DFT results

Compound  System  Functional  Remark  Energy barrier from the adsorbed state [eV]  Energy of the transition state relative to the isolated reactants [eV]  Activation energy of the reverse reaction [eV]  Overall barrier (largest rise from any state to a later one) [eV]
amorphous SiO2 presenting 1.4 free OH per nm²  ligand transfer O* + COF2 → O-COF* + F*, which hands F to a top Si atom (originally bonded to 4 O), cell area 1.45 nm²  rev-vdW-DF2//r2SCAN+rVV10  not checked against measurements; one patch of a glass that a learned potential made; the site is in a strained three-membered ring; the surface is metastable, as it has a lower form  1.21  0.90  2.88  1.21